When TiNbSe4 (space group P2/m) is calculated with rVV10, the bulk modulus B_0 is 42 GPa.
When LiBaAs (space group P-6m2) is calculated with rev-vdW-DF2, the lowest ω_opt(Γ) (< 0 if imaginary) is 82.26 1/cm.